densified amorphous SiO₂ network, reaction Si-O + H2O → Si-OH + H-O of one molecule with one Si-O bond, in the product state after cleavage of one typical Si–O bond (length 1.63 Å, Si–O–Si angle 131°, Si center bound to 4 O, departing O to 2 Si) | r²SCAN+rVV10 (remark: the glass is a bond-switching model; the attacked bond doesn't fully break) | distance from the attacked Si to the leaving O: 1.89 Å | distance from the attacked Si to the molecule's O: 1.69 Å | distance from the molecule's O to the transferred H: 3.22 Å | distance from the leaving O to the transferred H: 1.00 Å
OSG (SiCOH) with two methyl groups per three Si atoms (modeled as Si₂₇C₁₈O₄₅H₅₄), reaction Si-O + HCl → Si-Cl + H-O of one molecule with one Si-O bond, in the product state after cleavage of one typical Si–O bond (length 1.62 Å, Si–O–Si angle 139°, Si center bound to 4 O, departing O to 2 Si) | r²SCAN+rVV10 (remark: the glass is a bond-switching model) | distance from the attacked Si to the leaving O: 3.25 Å | distance from the attacked Si to the molecule's Cl: 2.03 Å | distance from the molecule's Cl to the transferred H: 3.30 Å | distance from the leaving O to the transferred H: 0.96 Å
a-SiO₂ with OH:Si = 1:6 (Si₃₆O₇₅H₆ cell), reaction Si-O + H2 → Si-H + H-O of one molecule with one Si-O bond, in the product state after cleavage of one typical Si–O bond (length 1.62 Å, Si–O–Si angle 131°, Si center bound to 4 O, departing O to 2 Si) | r²SCAN+rVV10 (remark: the glass is a bond-switching model) | distance from the attacked Si to the leaving O: 2.39 Å | distance from the attacked Si to the molecule's attacking H: 1.45 Å | distance from the molecule's attacking H to the transferred H: 2.87 Å | distance from the leaving O to the transferred H: 0.99 Å
Si₃₂P₄O₇₄ model of phosphosilicate glass with one phosphorus atom per eight silicon atoms, reaction Si-O + H2 → Si-H + H-O of one molecule with one Si-O bond, in the product state after cleavage of one typical Si–O bond (length 1.62 Å, Si–O–Si angle 137°, Si center bound to 4 O, departing O to 2 Si) | r²SCAN+rVV10 (remark: the glass is a bond-switching model) | distance from the attacked Si to the leaving O: 3.23 Å | distance from the attacked Si to the molecule's attacking H: 1.44 Å | distance from the molecule's attacking H to the transferred H: 2.53 Å | distance from the leaving O to the transferred H: 0.99 Å